Calculated properties

According to HSE06 on r²SCAN geometries, an O atom (bonded to 1 Ga and 3 Zn at 1.90 to 2.22 Å) in amorphous gallium zinc oxide with an atomic Ga:Zn ratio of 1:1 (defect-free, melt-quenched sample 6) (remark: such values missed their lab check; a learned potential made the glass) has a ¹⁷O C_Q of -2.33 MHz.
At the HSE06 on r²SCAN geometries level, an O atom (bonded to 1 In and 2 Ga; 3.66 Å from the defect) at an O vacancy (charge 0; the missing O was bonded to 1 In and 2 Ga; nearest metals Ga at 1.6 Å, Ga at 2.1 Å, In at 2.2 Å, Ga at 3.0 Å and Ga at 3.3 Å) in amorphous In-Ga oxide (In:Ga = 1:5) (remark: such values missed their lab check; a learned potential made the glass) shows a ¹⁷O C_Q of 5.49 MHz.
At the HSE06 on r²SCAN geometries level, an O atom (bonded to 1 In, 1 Ga and 1 Zn; 2.91 Å from the defect) at an O vacancy holding one H (charge -1; as H on metal; the missing O was bonded to 1 In, 1 Ga and 1 Zn; nearest metals Zn at 1.7 Å, In at 2.0 Å, Ga at 2.6 Å, Ga at 3.4 Å and Ga at 3.6 Å) in amorphous InGaZnO4 (cooled at 3 K/ps) (remark: such values missed their lab check; a learned potential made the glass; metals trap two of the electrons, and in HSE06 such forms are almost never as stable as charge +1) shows a ¹⁷O C_Q of 5.49 MHz.
According to r2SCAN, an O atom (bonded to 4 In; to 3 In without the defect; 3.97 Å from the defect) at interstitial H (charge -1; as H on metal; nearest metals Ga at 1.5 Å, In at 2.3 Å, Ga at 3.4 Å, Ga at 3.7 Å and Zn at 3.8 Å) in amorphous In-Ga-Zn oxide (In:Ga:Zn = 3:2:1) (remark: such values missed their lab check; a learned potential made the glass; usually not the lowest form at this charge; includes a lasting rearrangement of the glass; the sign means little, as η is near 1) has a ¹⁷O C_Q of -2.45 MHz and an EFG asymmetry parameter η of 0.98.
At the HSE06 on r²SCAN geometries level, an O atom (bonded to 2 In and 2 Zn at 2.01 to 2.38 Å) in amorphous In-Zn oxide (In:Zn = 2:1) (defect-free, quenched sample 7) (remark: such values missed their lab check; a learned potential made the glass) shows a ¹⁷O C_Q of 3.28 MHz.
At the r2SCAN level, an O atom (bonded to 3 In and 1 Ga; 2.64 Å from the defect) at an O vacancy holding two H (charge +2; as one H on metal and a hydroxyl; the missing O was bonded to 1 In and 2 Ga; nearest metals Ga at 2.0 Å, Ga at 2.1 Å, In at 2.4 Å, In at 3.0 Å and Ga at 3.7 Å) in amorphous indium gallium oxide with an atomic In:Ga ratio of 2:1 (remark: such values missed their lab check; a learned potential made the glass; the sign means little, as η is near 1) shows a ¹⁷O C_Q of 1.76 MHz and an EFG asymmetry parameter η of 0.90.
At the HSE06 on r²SCAN geometries level, an O atom (of a hydroxyl; neighbours Ga at 2.03 Å (which has 5 O), Ga at 2.06 Å (5 O), In at 2.49 Å (5 O); H at 0.983 Å; 0.98 Å from the defect) at interstitial H (charge -1; as a hydroxyl; nearest metals Ga at 2.4 Å, Ga at 2.5 Å, Ga at 2.6 Å, Ga at 3.0 Å and In at 3.1 Å) in a-InGaZnO (In:Ga:Zn = 1:4:1) (remark: such values missed their lab check; a learned potential made the glass; metals trap two of the electrons, and in HSE06 such forms are almost never as stable as charge +1) shows a ¹⁷O C_Q of -5.78 MHz and an EFG asymmetry parameter η of 0.30.
At the LAK on r²SCAN geometries level, an O atom (bonded to 1 In and 2 Ga; 3.20 Å from the defect) at interstitial H (charge -1; as a hydroxyl; nearest metals Ga at 2.4 Å, In at 2.6 Å, Ga at 2.7 Å, Ga at 2.8 Å and Ga at 3.1 Å) in amorphous indium gallium oxide with an atomic In:Ga ratio of 1:2 (remark: such values missed their lab check; a learned potential made the glass; metals trap two of the electrons, and in HSE06 such forms are almost never as stable as charge +1; includes a lasting rearrangement of the glass) shows a ¹⁷O C_Q of 6.01 MHz.
At the HSE06 on r²SCAN geometries level, an O atom (bonded to 1 In and 2 Ga at 1.82 to 2.22 Å) in a-InGaZnO (In:Ga:Zn = 2:3:1) (defect-free, melt-quenched sample 3) (remark: such values missed their lab check; a learned potential made the glass) shows a ¹⁷O C_Q of 5.34 MHz.
At the r2SCAN level, an O atom (neighbours Ga at 1.80 Å (which has 3 O), Ga at 1.90 Å (4 O), Ga at 1.92 Å (5 O); 2.82 Å from the defect) at an O vacancy holding one H (charge +1; as H on metal; the missing O was bonded to 3 Ga; nearest metals Ga at 1.7 Å, Ga at 1.8 Å, Ga at 2.6 Å, Ga at 3.3 Å and Ga at 3.4 Å) in amorphous Ga-Zn oxide (Ga:Zn = 5:1) (remark: such values missed their lab check; a learned potential made the glass; includes a lasting rearrangement of the glass) shows a ¹⁷O C_Q of 4.25 MHz and an EFG asymmetry parameter η of 0.41.
At the HSE06 on r²SCAN geometries level, an O atom (bonded to 3 Ga; to 3 Ga and 1 Zn without the defect; 2.96 Å from the defect) at interstitial H (charge +1; as a hydroxyl; nearest metals Ga at 2.3 Å, Ga at 2.4 Å, Ga at 2.6 Å, Ga at 3.3 Å and Ga at 3.3 Å) in amorphous Ga-Zn oxide (Ga:Zn = 2:1) (remark: such values missed their lab check; a learned potential made the glass) shows a ¹⁷O C_Q of 5.50 MHz.
According to HSE06 on r²SCAN geometries, an O atom (bonded to 4 Zn; 3.52 Å from the defect) at interstitial H (charge +1; as a hydroxyl; nearest metals Zn at 2.4 Å, Zn at 2.5 Å, Zn at 2.6 Å, Zn at 2.8 Å and Zn at 2.8 Å) in amorphous Ga-Zn oxide (Ga:Zn = 1:5) (remark: such values missed their lab check; a learned potential made the glass) has a ¹⁷O C_Q of -0.61 MHz.
According to r2SCAN, an O atom (bonded to 3 In; 2.87 Å from the defect) at an O vacancy (charge 0; the missing O was bonded to 4 In; nearest metals In at 1.9 Å, In at 1.9 Å, In at 2.3 Å, In at 2.4 Å and In at 3.8 Å) in amorphous indium zinc oxide with an atomic In:Zn ratio of 5:1 (remark: such values missed their lab check; a learned potential made the glass; it may ionize in a larger cell) has a ¹⁷O C_Q of 6.56 MHz and an EFG asymmetry parameter η of 0.26.
According to LAK on r²SCAN geometries, an O atom (bonded to 3 Ga; 2.77 Å from the defect) (the lower in coupling of 2 such) at interstitial H (charge -1; as H on metal; nearest metals Ga at 1.6 Å, Ga at 2.5 Å, Ga at 3.0 Å, Ga at 3.2 Å and Ga at 3.3 Å) in amorphous Ga<sub>2</sub>O<sub>3</sub> (remark: such values missed their lab check; a learned potential made the glass; usually not the lowest form at this charge; includes a lasting rearrangement of the glass) has a ¹⁷O C_Q of 5.98 MHz.